α-trimagnesium diantimonide, under biaxial strain of -3% in the (10-10) plane
functional: PW91
remark: without LO-TO splitting
ω_max(Γ): 262 cm-1

Heusler AuAgZn2, under biaxial strain of +2.4% in the (001) plane
functional: r2SCAN meta-GGA
remark: without LO-TO splitting
ω_max(Γ): 149 cm-1

PtNi3Cu2Al4 (P3m1)
functional: PET-OMat-S (machine-learned potential)
remark: without LO-TO splitting
ω_max(Γ): 379 cm-1

ZnHgSeTe (P3m1), on the lattice of CdHgSeTe
functional: MACE-MPA-0 (machine-learned potential)
remark: without LO-TO splitting
ω_max(Γ): 157 cm-1